DFT results

Compound & Space group & Functional & Result & observed \\
\hline
chalcopyrite CdGeP2 & I-42d & r2SCAN & density 4.57 g cm⁻³; energy relative to competing phases -19 meV atom⁻¹; cohesive energy E$_c$ 3.10 eV atom⁻¹ & density 4.48 g/cm³ (chalcopyrite) \\
RbBiO$_2$ & R$\bar{3}$m & r2SCAN & density 7.29 g cm⁻³; energy relative to competing phases 143 meV atom⁻¹; cohesive energy E$_c$ 3.50 eV atom⁻¹ & - \\
MnCrO$_4$ & Cmcm & r2SCAN+rVV10 & density 4.00 g cm⁻³; energy relative to competing phases 152 meV atom⁻¹; cohesive energy E$_c$ 5.11 eV atom⁻¹; Fermi-level density of states 0.04 per eV per atom & - \\
Rb$_2$Ge$_2$O$_3$ & I2$_1$3 & r2SCAN+rVV10 & density 4.36 g cm⁻³; energy relative to competing phases 54 meV atom⁻¹; cohesive energy E$_c$ 4.24 eV atom⁻¹ & - \\